Within ωB97M-V//r2SCAN+rVV10, the reaction [C2H3O2]* + RuCpEt(CO)2 → [C2H3O2]Ru(C5H5)Et(CO)* + CO (RuCpEt(CO)2 = dicarbonyl(cyclopentadienyl)(ethyl)ruthenium) at a full inhibitor layer of acetic acid (bound by AcOH + NH2* → C2H3O2* + NH3; 4.3 per nm²) on amorphous Si3N4 surface with 4.3 NH2 nm⁻² and 4.3 NH nm⁻² (simulation cell cross-section 1.16 nm²) (remark: not checked against measurements; from a constrained structure, not a true saddle; its edge-sharing tetrahedra may be unusually reactive; one patch of a glass that a learned potential made; the slab has a lower form) is found to have a transition-state energy (relative to the separated reactants) of 1.31 eV and an activation barrier (from the adsorbed state) of 2.25 eV.
Within r2SCAN+rVV10, the reaction Ru(EtCp)(NC4H4) → Ru(EtCp)* + NC4H4* (Ru(EtCp)(NC4H4) = (ethylcyclopentadienyl)(pyrrolyl)ruthenium) on bare (0001) face of ruthenium (simulation cell cross-section 1.01 nm²) (remark: this method missed its lab check on barriers; a higher saddle may lie on the way; crowded by its periodic images) is found to have a transition-state energy (relative to the separated reactants) of -3.59 eV.
Within HSE06-D3(BJ)//r2SCAN+rVV10, the reaction [C2F3O2]* + MoO2Cl2 → Cl* + [C2F3O2]MoO2Cl* at a full inhibitor layer of CF3COOH (bound by CF3COOH + OH* → C2O2F3* + H2O; 3.6 per nm²) on amorphous Al2O3 with 7.2 OH per nm² (1.11 nm² cell) (remark: not checked against measurements; one patch of a glass that a learned potential made; the slab has a lower form) is found to have a transition-state energy (relative to the separated reactants) of 0.76 eV and an activation barrier (from the adsorbed state) of 1.46 eV.
Within optB88-vdW//r2SCAN+rVV10, the reaction Mo(CO)6 → Mo(CO)5* + CO* at a full inhibitor layer of bis(dimethylamino)dimethylsilane (bound by SiMe2(NMe2)2 → SiC4H12N* + C2H6N*; 1.3 per nm²) on bare (110) face of tungsten (simulation cell cross-section 1.48 nm²) (remark: not checked against measurements; other bonds change too; the inhibitors move aside, over an unknown barrier; the top may be a constrained point on the way into the layer) is found to have a transition-state energy (relative to the separated reactants) of 0.04 eV and a shift of the transition-state energy by the inhibitor (inhibited less uninhibited surface, each at its best site) of 4.54 eV.
The reaction Mo(NMe2)4 → Mo(NMe2)3* + NMe2* (Mo(NMe2)4 = tetrakis(dimethylamido)molybdenum) at a full inhibitor layer of butanethiol (bound by BuSH → C4H9S* + ½ H2; 5.9 per nm²), less one molecule per cell, on bare Mo(110) (1.54 nm² cell) was studied in optB88-vdW//r2SCAN+rVV10 (remark: not checked against measurements; from a constrained structure, not a true saddle), where its transition-state energy (relative to the separated reactants) equals 5.31 eV and its shift of the transition-state energy by the inhibitor (inhibited less uninhibited surface, each at its best site) equals 9.15 eV.
Within r2SCAN+rVV10, the reaction O-H* + MoCl5 → O-MoCl4* + HCl at a full inhibitor layer of ethanol (bound by EtOH + OH* → C2H5O* + H2O; 4.7 per nm²), less one molecule per cell, on amorphous Ta2O5 with 4.7 OH per nm² (1.27 nm² cell) (remark: not checked against measurements; a surface atom is drawn up, over an unknown barrier; one patch of a glass that a learned potential made; the slab has a lower form; the top may be a constrained point on the way into the layer) is found to have a transition-state energy (relative to the separated reactants) of -0.16 eV and a shift of the transition-state energy by the inhibitor (inhibited less uninhibited surface, each at its best site) of 1.99 eV.
The reaction [C2H3O2]* + Hf(NMe2)4 → NMe2* + [C2H3O2]Hf(NMe2)3* (Hf(NMe2)4 = tetrakis(dimethylamido)hafnium) at a full inhibitor layer of acetic acid (bound by AcOH → C2H3O2* + ½ H2; 5.6 per nm²) on bare TiN(100) (1.78 nm² cell) was studied in rev-vdW-DF2//r2SCAN+rVV10 (remark: not checked against measurements; from a constrained structure, not a true saddle), where its transition-state energy (relative to the separated reactants) equals 3.15 eV.
Within r2SCAN+rVV10, the reaction Si-C + HBr → Si-Br + H-C of one molecule with one Si-C bond in hydrogenated amorphous silicon carbon nitride (SiCN:H) with 39 at.% H (model composition Si36N22C28H54) (lowest-lying among such bonds considered) (remark: barely checked against measurements; the glass is a bond-switching model; probably about 0.2 eV too low, to judge by coupled cluster on molecules; the molecule may have easier ways to react) is found to have a transition-state energy (relative to the free gas and the empty glass) of -0.20 eV.
The reaction O-H* + Ru(dmbd)(CO)3 → O-Ru(CO)3(dmbd·H)* (Ru(dmbd)(CO)3 = tricarbonyl(2,3-dimethylbutadiene)ruthenium) at a full inhibitor layer of bis(dimethylamino)dimethylsilane (bound by SiMe2(NMe2)2 + H* → SiC4H12N* + C2H7N; 2.1 per nm²) on amorphous SiO2 surface with an OH density of 4.1 nm⁻² (simulation cell cross-section 1.45 nm²) was studied in ωB97M-V//r2SCAN+rVV10 (remark: not checked against measurements; one patch of a glass that a learned potential made; the slab has a lower form), where its transition-state energy (relative to the separated reactants) equals 1.91 eV, its activation barrier (from the adsorbed state) equals 2.72 eV and its reaction energy (from the separated reactants to the adsorbed products) equals 0.33 eV.
Within optB88-vdW//r2SCAN+rVV10, the reaction [C5H7O2]* + Hf(NMe2)4 → NMe2* + [C5H7O2]Hf(NMe2)3* (Hf(NMe2)4 = tetrakis(dimethylamido)hafnium) at a full inhibitor layer of acetylacetone (enol) (bound by Hacac + OH* → C5H7O2* + H2O; 2.0 per nm²), less one molecule per cell, on amorphous TiO2 with 4.1 OH per nm² (1.46 nm² cell) (remark: not checked against measurements; from a constrained structure, not a true saddle; one patch of a glass that a learned potential made) is found to have a transition-state energy (relative to the separated reactants) of -0.56 eV and an activation barrier (from the adsorbed state) of 1.35 eV.
Within optB88-vdW//r2SCAN+rVV10, the reaction Ru(EtCp)2 → Ru(EtCp)* + EtCp* (Ru(EtCp)2 = bis(ethylcyclopentadienyl)ruthenium) at a full inhibitor layer of butylphosphonic acid (bound by BuPO3H2 → PC4H10O3* + ½ H2; 5.4 per nm²) on bare Cu(111) (1.48 nm² cell) (remark: not checked against measurements; a surface atom is drawn up, over an unknown barrier; from a constrained structure, not a true saddle) is found to have a transition-state energy (relative to the separated reactants) of 3.62 eV, an activation barrier (from the adsorbed state) of 4.43 eV and a shift of the transition-state energy by the inhibitor (inhibited less uninhibited surface, each at its best site) of 3.84 eV.
Within rev-vdW-DF2//r2SCAN+rVV10, the reaction Ru(EtCp)2 → C14H17Ru* + H* (by C-H scission; Ru(EtCp)2 = bis(ethylcyclopentadienyl)ruthenium) at a full inhibitor layer of 3-hexyne (bound by hexyne → C6H9* + ½ H2; 3.4 per nm²), less one molecule per cell, on bare (0001) face of cobalt (simulation cell cross-section 1.47 nm²) (remark: not checked against measurements) is found to have a transition-state energy (relative to the separated reactants) of 0.26 eV, an activation barrier (from the adsorbed state) of 0.98 eV, a shift of the transition-state energy by the inhibitor (inhibited less uninhibited surface, each at its best site) of 0.65 eV and a reaction energy (from the separated reactants to the adsorbed products) of -0.17 eV.
Within rev-vdW-DF2 on r2SCAN+rVV10 geometries, the reaction P=O + H2O → P(OH)-OH of one molecule with one P=O bond in PSG with a cation fraction P/(P + Si) of 1/9 (model Si32P4O74) (one typical site, bond length 1.45 Å, first shell of attacked P: O at 1.45, 1.57, 1.57, 1.58 Å, first shell of double-bonded O: 1 P) (remark: barely checked against measurements; the glass is a bond-switching model; probably about 0.2 eV too low, to judge by coupled cluster on molecules) is found to have a transition-state energy (relative to the free gas and the empty glass) of 1.06 eV and an activation barrier (from the molecule's lowest state beside the bond) of 1.42 eV.
Within rev-vdW-DF2//r2SCAN+rVV10, the reaction O-H* + MoO2Cl2 → O-MoO2Cl* + HCl at a full inhibitor layer of aniline (bound by aniline + OH* → C6H6N* + H2O; 2.7 per nm²), less one molecule per cell, on amorphous MoO3 with 4.1 OH per nm² (a model of molybdenum's native oxide) (1.46 nm² cell) (remark: not checked against measurements; from a constrained structure, not a true saddle; one patch of a glass that a learned potential made) is found to have a transition-state energy (relative to the separated reactants) of -0.02 eV and a shift of the transition-state energy by the inhibitor (inhibited less uninhibited surface, each at its best site) of -0.18 eV.
The reaction O-H* + HfCl4 → O-HfCl3* + HCl at a full inhibitor layer of 3-hexyne (bound by hexyne + H* → C6H11*; 2.5 per nm²) on amorphous HfO2 surface with an OH density of 6.7 nm⁻² (simulation cell cross-section 1.19 nm²) was studied in ωB97M-V//r2SCAN+rVV10 (remark: not checked against measurements; includes a rearrangement of the surface; one patch of a glass that a learned potential made), where its transition-state energy (relative to the separated reactants) equals -0.62 eV, its activation barrier (from the adsorbed state) equals 1.38 eV, its shift of the transition-state energy by the inhibitor (inhibited less uninhibited surface, each at its best site) equals 0.99 eV, its reaction energy (from the separated reactants to the adsorbed products) equals -0.72 eV and its reaction energy (from the separated reactants to the separated products) equals -0.47 eV.
Within r2SCAN+rVV10, the reaction Si-C + HF → Si-F + H-C of one molecule with one Si-C bond in hydrogenated amorphous silicon carbon nitride (SiCN:H) with 21 at.% H (model composition Si46N32C26H28) (scission of a representative 1.91 Å bond, with 2 N and 2 C around the attacked silicon and 1 H and 3 Si around the leaving carbon, whose other bonds lie 97°, 112° and 127° from it) (remark: barely checked against measurements; the glass is a bond-switching model; this glass's gap and easiest reactions may be those of defects; probably about 0.2 eV too low, to judge by coupled cluster on molecules) is found to have a transition-state energy (relative to the free gas and the empty glass) of 1.31 eV and an activation barrier (from the molecule's lowest state beside the bond) of 1.92 eV.